{"compound": "amorphous InGaZnO_x (In/Ga/Zn molar ratio 1/1/2)", "system": "In atom (bonded to 6 O; 3.76 Å from the defect) at interstitial H (charge +1; as a hydroxyl; nearest metals Ga at 2.4 Å, Zn at 2.5 Å, Zn at 2.6 Å, Zn at 2.8 Å and Ga at 2.9 Å)", "method": "LAK on r2SCAN geometries", "remark": "such values missed their lab check, which had only other elements; a learned potential made the glass", "quadrupole coupling C_Q of ¹¹⁵In [MHz]": 161}
{"compound": "amorphous InGaZnO_x (In/Ga/Zn molar ratio 10/1/1)", "system": "In atom (bonded to 6 O; 3.63 Å from the defect) at interstitial H (charge +1; as a hydroxyl; nearest metals In at 2.5 Å, In at 2.6 Å, Zn at 2.8 Å, In at 3.1 Å and Ga at 3.3 Å)", "method": "DFT (r2SCAN)", "remark": "such values missed their lab check, which had only other elements; a learned potential made the glass", "quadrupole coupling C_Q of ¹¹⁵In [MHz]": 206, "field-gradient asymmetry η": 0.53}
{"compound": "glassy InGaZnO₄", "system": "In atom (bonded to 6 O at 2.08 to 2.45 Å), undefected host, quenched structure no. 7", "method": "LAK on r2SCAN geometries", "remark": "such values missed their lab check, which had only other elements; a learned potential made the glass", "quadrupole coupling C_Q of ¹¹⁵In [MHz]": 309}
{"compound": "amorphous InGaZnO_x (In/Ga/Zn molar ratio 2/1/1)", "system": "In atom (bonded to 6 O; to 5 O without the defect; 3.16 Å from the defect) at interstitial H (charge -1; as H on metal; nearest metals In at 1.8 Å, Ga at 2.4 Å, In at 2.6 Å, In at 3.2 Å and Zn at 3.4 Å)", "method": "LAK on r2SCAN geometries", "remark": "such values missed their lab check, which had only other elements; a learned potential made the glass; usually not the lowest form at this charge; includes a lasting rearrangement of the glass", "quadrupole coupling C_Q of ¹¹⁵In [MHz]": -143}
{"compound": "amorphous In-Ga-Zn oxide (In:Ga:Zn = 3:1:2)", "system": "In atom (bonded to 5 O and 1 H; to 6 O without the defect; 2.06 Å from the defect) at an O vacancy holding one H (charge +1; as H on metal; the missing O was bonded to 2 In, 1 Ga and 1 Zn; nearest metals Zn at 2.0 Å, In at 2.1 Å, Ga at 2.3 Å, In at 2.5 Å and Zn at 3.2 Å)", "method": "DFT (r2SCAN)", "remark": "such values missed their lab check, which had only other elements; a learned potential made the glass", "quadrupole coupling C_Q of ¹¹⁵In [MHz]": 293, "field-gradient asymmetry η": 0.21}
{"compound": "amorphous InGaZnO_x (In/Ga/Zn molar ratio 4/2/3)", "system": "In atom (bonded to 5 O at 2.03 to 2.25 Å), undefected host, quenched structure no. 6", "method": "LAK on r2SCAN geometries", "remark": "such values missed their lab check, which had only other elements; a learned potential made the glass", "quadrupole coupling C_Q of ¹¹⁵In [MHz]": -216}
{"compound": "amorphous In-Ga-Zn oxide (In:Ga:Zn = 2:1:2)", "system": "In atom (bonded to 5 O; 3.98 Å from the defect) at an O vacancy (charge 0; the missing O was bonded to 3 In; nearest metals In at 1.8 Å, In at 1.9 Å, In at 2.5 Å, In at 3.2 Å and Zn at 3.5 Å)", "method": "HSE06 on r2SCAN geometries", "remark": "such values missed their lab check, which had only other elements; a learned potential made the glass", "quadrupole coupling C_Q of ¹¹⁵In [MHz]": -275}
{"compound": "amorphous InZnO_x (In/Zn = 2/1)", "system": "In atom (bonded to 5 O; 3.59 Å from the defect) at interstitial H (charge -1; as H on metal; nearest metals In at 1.9 Å, In at 2.1 Å, In at 3.6 Å, In at 3.7 Å and In at 3.8 Å)", "method": "DFT (r2SCAN)", "remark": "such values missed their lab check, which had only other elements; a learned potential made the glass; usually not the lowest form at this charge", "quadrupole coupling C_Q of ¹¹⁵In [MHz]": 252, "field-gradient asymmetry η": 0.39}
{"compound": "amorphous InGaO_x (In/Ga = 1/1)", "system": "In atom (bonded to 6 O; 2.74 Å from the defect) at interstitial H (charge +1; as a hydroxyl; nearest metals In at 2.6 Å, In at 2.7 Å, In at 2.7 Å, In at 3.0 Å and Ga at 3.0 Å)", "method": "HSE06 on r2SCAN geometries", "remark": "such values missed their lab check, which had only other elements; a learned potential made the glass; includes a lasting rearrangement of the glass", "quadrupole coupling C_Q of ¹¹⁵In [MHz]": -189}
{"compound": "amorphous In-Ga-Zn oxide (In:Ga:Zn = 5:1:6)", "system": "In atom (bonded to 5 O; 3.71 Å from the defect) at interstitial H (charge -1; as a hydroxyl; nearest metals Zn at 2.5 Å, In at 2.6 Å, In at 2.6 Å, Ga at 2.7 Å and Zn at 2.9 Å)", "method": "HSE06 on r2SCAN geometries", "remark": "such values missed their lab check, which had only other elements; a learned potential made the glass; it may ionize in a larger cell; metals trap two of the electrons, and in HSE06 such forms are almost never as stable as charge +1; the sign means little, as η is near 1", "quadrupole coupling C_Q of ¹¹⁵In [MHz]": -168}
{"compound": "glassy In₂O₃", "system": "In atom (bonded to 5 O; to 6 O without the defect; 3.91 Å from the defect) at interstitial H (charge -1; as a hydroxyl; nearest metals In at 2.6 Å, In at 2.7 Å, In at 2.8 Å, In at 2.9 Å and In at 2.9 Å)", "method": "LAK on r2SCAN geometries", "remark": "such values missed their lab check, which had only other elements; a learned potential made the glass; it may ionize in a larger cell; metals trap two of the electrons, and in HSE06 such forms are almost never as stable as charge +1; includes a lasting rearrangement of the glass", "quadrupole coupling C_Q of ¹¹⁵In [MHz]": 145}
{"compound": "amorphous InGaZnO_x (In/Ga/Zn molar ratio 2/2/1)", "system": "In atom (bonded to 5 O; 3.92 Å from the defect) at interstitial H (charge +1; as a hydroxyl; nearest metals Ga at 2.3 Å, Zn at 2.6 Å, Ga at 2.9 Å, In at 3.1 Å and Ga at 3.2 Å)", "method": "LAK on r2SCAN geometries", "remark": "such values missed their lab check, which had only other elements; a learned potential made the glass; includes a lasting rearrangement of the glass", "quadrupole coupling C_Q of ¹¹⁵In [MHz]": -160}